Simulation summary

Na₃Sn₂F₆Cl (No. 167), Ca incorporated on the Na sublattice (Ca_Na) (site 2 of 2), site fraction 1/6
functional: HSE
calculated HOMO-LUMO energy gap ΔEHL: 0.000 eV